We ran r²SCAN+U on CoLiSbO4 [P31m] and found that its cell volume per atom is 12.2 Å^3/atom.
When Ca3Cu2O4Cl2 [I4/mmm] is calculated with DFT-r2SCAN, the spin polarisation of the current along its most favourable direction is 0.0 %, the maximal altermagnetic spin-splitting energy is 0.00 eV and the mean altermagnetic spin-splitting energy ⟨ΔE⟩ is 0.000 eV.
We ran DFT-r2SCAN on Na2SiS3 [Cmc21] and found that its computed Eg is 3.50 eV.
We ran DFT-r2SCAN on GeP2H2 [Fdd2] and found that its mass per unit volume is 2.64 g/cc, its decomposition energy ΔEd (compound minus competing phases) is 37 meV per atom and its E_coh per atom is 3.06 eV per atom.
When NaInS2 [R-3m] is calculated with DFT-HSE06, the computed Eg is 2.80 eV. Measurements on it find a band gap of 2.3 eV.
We ran DD-r²SCANH with spin-orbit coupling on AgBS2 [I-42d] and found that its computed Eg is 3.23 eV.
When La2LuNiO6 [P21/c] is calculated with DFT-r2SCAN, the first-step weight loss due to O2 release is 1.3 %.
When LaBiO2Te [Cmcm] is calculated with r²SCAN+D4, the magnetization M is 0.00 μB per atom.